Calculated properties

Task: estimate the HSE06 result for rhombohedral TlKI₂(112̄0) [R3̄m] (4.9 Å thick layer).
Answer: specific surface energy 0.11 J/m²

Q: What does HSE06 give for cubic SrGeF₆(001) [Fm3̄m] (12.6 Å thick layer)?
A: The specific surface energy is 0.30 J/m².

Task: estimate the HSE06 result for hexagonal PbZnCa(112̄0) [P6₃mc] (11.8 Å thick layer) (remark: doubtful: it includes the strain energy of another functional's geometry).
Answer: specific surface energy 0.76 J/m²

Task: estimate the GGA-PBEsol result for the (11-20) surface of Ba2AgSi [R3m] (9.1 Å film).
Answer: specific surface energy 0.57 J/m²